According to r2SCAN, ordered Hf2Se2.5S0.5 (C2/m) has an imaginary part of the interband dielectric function at 3 eV of 8.7 and an imaginary part of the interband dielectric function at 5 eV of 8.0.
At the r2SCAN level, Ge2K2O7Zr (C2/c) shows a C44 of 39.9 GPa, a C55 of 31.8 GPa, a C66 of 41.4 GPa, a C15 of -23.3 GPa, a C25 of 6.4 GPa and a C35 of -7.6 GPa.
At the HSE06 level, B6CdO18Sr6Zr (R-3) shows a theoretical VBM–CBM gap of 5.92 eV.
According to r2SCAN, F6Fr2IrRb (Fm-3m) has an average atomic basin volume of francium from Bader analysis of 38.8 Å³, an average atomic basin volume of rubidium from Bader analysis of 23.2 Å³, an average atomic basin volume of iridium from Bader analysis of 13.7 Å³ and an average atomic basin volume of fluorine from Bader analysis of 15.1 Å³.